DFT results

We ran optB88-vdW on SnCdRbKCl6 in R3 (remark: doubtful: it includes the strain energy of another functional's geometry) and found that its Rb2CdSnCl6–K2CdSnCl6 mixing energy (R-3 endmembers as reference) is 1.110 meV per atom.